DFT results

collision-limit rate theory on ωB97M-V//ωB97X-D3(BJ) run on gas-phase conversion of Ga(OH)F2 to Ga(OH)2F via protonolysis by H2O with release of HF (remark: this method missed its lab check on rates; no saddle was found, and the real rate may be far lower) finished: upper bound on log10(k∞/cm³ molecule⁻¹ s⁻¹) at 100 °C = -12.8, upper bound on log10(k∞/cm³ molecule⁻¹ s⁻¹) at 200 °C = -12.2, upper bound on log10(k∞/cm³ molecule⁻¹ s⁻¹) at 300 °C = -11.7, upper bound on log10(k∞/cm³ molecule⁻¹ s⁻¹) at 400 °C = -11.4
transition-state theory with Eckart tunneling on ωB97M-V//ωB97X-D3(BJ) run on bimolecular gas-phase exchange HfH2F2 + SiH4 → HfH3F + SiH3F (remark: not checked against measurements) finished: log10 of the high-pressure-limit rate constant (cm³ molecule⁻¹ s⁻¹) at 100 °C = -28.0, log10 of the high-pressure-limit rate constant (cm³ molecule⁻¹ s⁻¹) at 200 °C = -24.9, log10 of the high-pressure-limit rate constant (cm³ molecule⁻¹ s⁻¹) at 300 °C = -22.9, log10 of the high-pressure-limit rate constant (cm³ molecule⁻¹ s⁻¹) at 400 °C = -21.4
DFT (r2SCAN) run on alpha-quartz SiO2 (P3221), C on O's site next to a vacancy of O, net spin 1 μB at charge +3 and 0 μB at charge +2, in a metastable form at charge +2 (remark: one charge is never the lowest (negative U); a lower electronic state was found; the pair isn't bound at some charges; an unsure charge correction; one vibration describes it poorly; such barriers missed their lab check, and real ones can be far lower) finished: ΔEb for e⁻ capture (Marcus), initial charge state +3 = 1.04 eV, height of the crossing point above the initial-state minimum in the configuration coordinate diagram, hole capture at q = +2 = 0.30 eV, hole capture barrier from Marcus theory (initial charge state +2) = 0.06 eV
DFT (PBEsol) run on zinc blende ZnO with Na on 8.33% of the cation sites and In on 8.33% of the cation sites, stress-free, one quasi-random Zn40Na4In4O48 cell (remark: the same calculation in HSE06 missed its lab check) finished: calculated bandgap (counting any defect levels) = 0.34 eV
harmonic transition-state theory on RPBE//rev-vdW-DF2 run on surface reaction HCHO* → HCO* + H* on the (111) face of rhodium at an initial methylcyclopentadienyl (MeCp) coverage of 1.9 nm⁻², 1.57 nm² cell (remark: any barrier to entering the layer is left out) finished: log10 of the unblocked reaction probability per gas-surface encounter at 300 °C (no blocking by the layer) = -2.7
harmonic transition-state theory on rev-vdW-DF2 run on reaction Ir(EtCp)(chd)* → Ir(cyclo[C(CH2CH2)CHCHCHCH])(chd)* + H* on Ir(100), chd: 1,3-cyclohexadiene (remark: this method missed its lab check on barriers) finished: log10 of the reactive sticking coefficient at 300 °C = 0.0
optB88-vdW//rev-vdW-DF2 run on reaction TiCp2* + H* → Ti(Cp)* + CpH* on Si/Ti-terminated Ti5Si3(0001) (remark: the same calculation in rev-vdW-DF2 missed its lab check; the program warned about an electronic state; the saddle is only one stage's, and another may be higher; a much lower path may exist; DFT didn't follow the whole path) finished: E_act vs. separately adsorbed reactants = 2.20 eV
rev-vdW-DF2 run on zincblende ZnS(110) surface with one H2S adsorbed per surface Zn atom and 1/3 of the molecules dissociated to SH + H, band of the less bonded S-H stretch of hydrogen-bonded SH2 bonded to Zn (one mode per cell) at the reacting site before the step S-H* + SiMe3(NMe2) → S-SiMe3* + HNMe2, 1.2 nm² cell (remark: not checked against measurements) finished: absolute IR intensity A per cell (E-field perpendicular to the surface) = 0.3 km/mol
LC-ωPBE-D3(BJ)/SMD//B3LYP-D4 run on Si(CH2CH2CF3)(OH)2-OSiH3 + H3PO4 Si-O bond-cleavage step in water, on a cluster model of a low-κ film or silane monolayer, 3 further explicit waters, etchant at 1 mol/L, associative path (remark: this method missed its lab check) finished: free energy of the pre-reaction complex with respect to the isolated reactants at 25 °C = 18.0 kJ mol⁻¹, free energy of TS1 with respect to the isolated reactants at 25 °C (Si–O formation with 2 H transfers) = 76.3 kJ mol⁻¹, Gibbs free energy change for forming the intermediate adduct from the separated reactants at 25 °C = 67.5 kJ mol⁻¹, relative Gibbs energy of the post-reaction complex (25 °C, separated reactants as zero) = 24.6 kJ mol⁻¹
HSE06 on r2SCAN geometries run on low-density a-InGaZnO4 (ρ = 5.24 g/cm³), O atom (neighbours Zn at 1.98 Å (which has 4 O), Zn at 1.99 Å (4 O), In at 2.20 Å (3 O), In at 2.30 Å (6 O); 5.43 Å from the defect) at an O vacancy holding one H (charge 0; as H on metal; the missing O was bonded to 2 Ga and 1 Zn; nearest metals Zn at 1.8 Å, Ga at 2.0 Å, Ga at 2.8 Å, Ga at 3.7 Å and Ga at 4.0 Å) (remark: not checked against measurements; a learned potential made the glass; this form is never the stable one in HSE06) finished: ¹⁷O isotropic hfcc = -80.0 MHz, smallest-magnitude principal value of the ¹⁷O hyperfine tensor = -68.0 MHz, ¹⁷O hyperfine principal value (intermediate in magnitude) = -69.0 MHz, principal ¹⁷O HFCC (largest in magnitude) = -103 MHz
hybrid DFT (HSE06) run on beta-Ga2O3 (C2/m), Ca on Ga's site next to a vacancy of Ga, on the Ga site with 4 O neighbours at a mean 1.84 Å and the Ga site with 6 O neighbours at a mean 2.00 Å, net spin 1 μB at charge -1 and 0 μB at charge -2 (remark: one charge is never the lowest (negative U); such energies were too low in their lab check) finished: vertical absorption energy for exciting an electron from the defect at charge -2 to the conduction band = 3.30 eV
optB88-vdW on rev-vdW-DF2 geometries run on hydroxylated α-Al2O3(0001), with 15.3 bridging OH per nm², ordered monolayer of the aminosilane C15H35NOSi (O-H* + R-SiMe2(NMe2) → O-SiMe2R* + HNMe2, R = 11-hydroxyundecyl) (remark: this kind of calculation missed its lab check) finished: most stable coverage by energy per molecule (among 2.04, 2.56 and 3.41) = 2.04 molecules/nm²
r2SCAN on HSE06 geometries run on anatase TiO2 (I41/amd), H-Y pair (H(i)–Y(Ti)), charge +1, spin 1/2, about Cs symmetry, nucleus: Ti with 6 O at 1.83 to 2.13 Å, 2.13 Å from the atom with the most spin (remark: a lower, rearranged state exists; in a test radical the isotropic part was over 25% off the all-electron value) finished: isotropic HFCC of titanium-47 = 3.90 MHz, ⁴⁷Ti anisotropic hyperfine coupling b (A∥ = a + 2b) = -0.17 MHz
DFT (r2SCAN) run on zinc-blende InP (F-43m), Be on In's site next to P on In's site, charge +1, Cs symmetry, local vibrational mode: the 11th highest of 14 found about its light atoms, mostly of atoms other than the defect's Be and P, in a phonon gap (remark: further local modes may be missing; the cell may be too small) finished: fraction of the mode's kinetic energy on one P atom 2.28 Å from the defect P atom = 0.32, fraction of the mode's kinetic energy on a P atom 2.29 Å from the defect's Be atom = 0.13, fraction of the mode's kinetic energy localized on the defect's Be atom = 0.09, fraction of the mode's kinetic energy on a P atom 2.22 Å from the defect's Be atom (larger fraction of 2 such atoms) = 0.09, fraction of the mode's kinetic energy on a P atom 2.22 Å from the defect's Be atom (smaller fraction of 2 such atoms) = 0.08, fraction of the mode's kinetic energy on one P atom 2.29 Å from the defect P atom = 0.05
rev-vdW-DF2 run on H2 adsorbed on Al/Ni-terminated NiAl(110) precovered with 7.5 I per nm², 0.94 nm² cell finished: adsorbate H–H bond length = 0.75 angstrom
harmonic transition-state theory on r2SCAN+rVV10//rev-vdW-DF2 run on formation of 2 NH2* from N2H4* on Ru(10-15) at a precoverage of 5.9 C2H5 nm⁻², 1.35 nm² cell (remark: the same calculation in rev-vdW-DF2 missed its lab check on clean surfaces' barriers; the layer has a lower arrangement that the search missed; the layer rearranges into a higher form than its reference, and a lower one may exist; the search may have missed a lower arrangement of the layer) finished: log10(k1/s⁻¹), forward step, T = 200 °C = 4.2, log10(k1/s⁻¹), forward step, T = 300 °C = 5.7, log10(k1/s⁻¹), forward step, T = 400 °C = 6.7, lg(k_rev/s⁻¹) at 300 °C, site-normalised, unit coverages = -14.7
RPBE + defect scattering theory run on trigonal Al3Ni2 (P-3m1), interstitial F atom, having pushed one Ni off its site (remark: not checked against measurements; less reliable, as a host atom has left its site) finished: average residual resistivity per at.% over crystal directions, dilute limit = 28.3 μΩ cm per at.%
RPBE on rescaled r2SCAN geometries run on hexagonal Ti (P63/mmc), self-supporting film (orientation (0001), thickness 1.16 nm), 5 atomic layers, 300 K, current along [11-20] (remark: not checked against measurements; functionals differ widely on its moments) finished: ballistic conductance per unit width = 8.64 G₀/nm, Sharvin conductance per unit area = 0.571 ×10¹⁵ S/m², ballistic conductance per unit area relative to bulk = 0.921, electrical conductivity normalized to the bulk value for the same constant relaxation time = 0.748, fraction of the ballistic conductance carried by the more conductive spin channel = 50 %
DD-RSH-CAM run on ordered Hf0.5Zr0.5O2 (Cmmm), In atom occupying a Hf lattice site (remark: this charge state isn't settled) finished: off-center displacement of In (charge state +1) = 0.21 angstrom
hybrid DFT (HSE06) run on GaAs, vacancy-Ga pair (V(As)–Ga(As)), in its lowest form at each charge finished: lowest eigenvalue of the elastic dipole tensor in charge state -1, with the Fermi level at the VBM (positive for lattice expansion) = -8.8 eV, intermediate principal double-force moment of the defect (elastic dipole, positive = expansive), charge -1, Fermi level at the top of the valence band = -0.2 eV, elastic dipole tensor, max. principal value (q = -1, EF at VBM, > 0 for expansion) = 3.3 eV
r2SCAN on HSE06 geometries run on hexagonal La2O3 (P-3m1), N-Ge pair (N(O)–Ge(La)), charge +3, spin 1/2, on the O site with 4 La at a mean 2.39 Å, about C1 symmetry, nucleus: O with 1 N at 1.35 Å and 5 La at 2.76 to 3.17 Å, 1.35 Å from the atom with the most spin (remark: in a test radical the isotropic part was over 25% off the all-electron value) finished: ¹⁷O isotropic hyperfine coupling constant = -44.5 MHz, uniaxial hyperfine constant b of the oxygen-17 nucleus (A∥ = a + 2b) = -50.1 MHz
DD-PBE0 on HSE06 geometries run on GaP, vacancy-N pair (V(Ga)–N(P)), charge -2, spin 1/2, about C1 symmetry, nucleus: Ga with 4 P at 2.37 to 2.41 Å, 5.58 Å from the atom with the most spin (remark: the isotropic part lacks core polarization) finished: Fermi contact term for ⁶⁹Ga = 41.3 MHz, Ga-69 dipolar hyperfine constant A_dip (A∥ = A_iso + 2A_dip) = 8.54 MHz
PBEsol on r2SCAN geometries run on Sn on Ni's site in amorphous Ni50Zr50, mean over sites (remark: not checked against measurements; a learned potential made the glass; some hops differ from the host atom's; only 2 sites gave a value; sites were chosen for an easy hop of the host's atom) finished: binding energy with an adjacent nickel vacancy, positive when binding is favorable = 0.43 eV
rev-vdW-DF2 run on bare Ag(111), ordered monolayer of the phosphonic acid C6H7O3P (R-PO(OH)2 → RPO3* + H2, R = phenyl), 4.63 molecules per nm², 2 per cell (remark: this kind of calculation missed its lab check; such changes were mostly too negative) finished: WF shift vs. uncoated substrate = 0.20 eV
DFT (r2SCAN) run on amorphous In-Ga-O with In:Ga = 1:2, O atom (bonded to 2 In and 1 Ga at 1.91 to 2.15 Å) (the lower in coupling of 2 such), defect-free, quenched sample 3 (remark: such values missed their lab check; a learned potential made the glass) finished: oxygen-17 quadrupolar coupling C_Q = -2.78 MHz, ηQ = 0.73
HSE06-D3(BJ)//r2SCAN+rVV10 run on H-Si(110) surface with each top Si atom singly terminated, etch step (*Si)(*SiH)2SiH + NF2(g) → (*Si)(*SiH)2Si• + NHF2(g) (NF2• taking H), 1.25 nm² cell (remark: this method missed its lab check on barriers; semilocal DFT tends to lower or remove radicals' barriers) finished: energy barrier from the adsorbed reactants to the transition state = 0.49 eV, ETS (relative to separated reactants) = 0.40 eV, backward activation energy Ea,b (adsorbed products as reference) = 0.49 eV, overall reaction barrier, taken as the greatest climb from any state to a later one on the energy profile including desorption = 0.49 eV
hybrid DFT (HSE06) run on tetragonal HfSiO4 (I41/amd), Ti-P pair (Ti(Hf)–P(Si)), charge -3, spin 1, about C1 symmetry, nucleus: O with 1 P at 1.56 Å and 1 Hf at 2.05 Å, 2.83 Å from the atom with the most spin finished: ¹⁷O isotropic hyperfine coupling constant = -11.8 MHz, uniaxial hyperfine constant b of the oxygen-17 nucleus (A∥ = a + 2b) = -2.21 MHz, nuclear quadrupole coupling constant of ¹⁷O = -5.93 MHz, quadrupolar asymmetry parameter ηQ = 0.11, local spin population from Voronoi analysis = 0.034 electrons, spin-up minus spin-down s occupation in the atom's PAW sphere = 0.003 electrons
B3LYP-D4/C-PCM with no outer waters run on [Ru(C5H7O2)(OH)(H2O)3] in water, octahedral, singlet, ligand bound by 2 carbonyl O; ligand, in any protonation state: acetylacetonate finished: highest vibrational wavenumber in the harmonic approximation = 3808 cm-1
r2SCAN+rVV10 on rescaled r2SCAN geometries run on tetragonal Ta4N5 (I4/m), bound F–vacancy pair, with the vacancy on the Ta site,, F next to 2 Ta and 3 N, including the vacancy's formation, F taken from HF with release of H2, removed Ta referred to the pure element (remark: not checked against measurements) finished: E_sol (no ZPE) = 3.86 eV, dissolution energy with r2SCAN zero-point correction = 3.82 eV
HSE06 on r2SCAN geometries run on amorphous InGaZnO_x (In/Ga/Zn molar ratio 2/1/3), In atom (bonded to 5 O at 2.05 to 2.21 Å), defect-free, quenched sample 7 (remark: such values missed their lab check, which had only other elements; a learned potential made the glass) finished: ¹¹⁵In quadrupolar coupling constant C_Q = 108 MHz
DFT (r2SCAN) run on AlN, vacancy-Sc pair (V(N)–Sc(Al)), charge +1 (remark: leaves out electrons in basins with no nucleus) finished: mean Bader charge on 2 N atoms at 3.6 Å from the defect centre = -2.40 e
DFT (r2SCAN) run on Ge dangling bond bonded to two O atoms and one Ge atom near the interface between GeO2 and Ge(001) in model 2, 1.1 Å into the amorphous GeO2 from interface 1, total charge 0, reaction: Ge• + HCl → Ge-Cl + H (remark: one path at one site in one model; the released atom ends up bonded, not free; may include a change elsewhere in the stack; not checked against measurements) finished: ETS − E(DB⁰) − E(HCl, gas) = 0.43 eV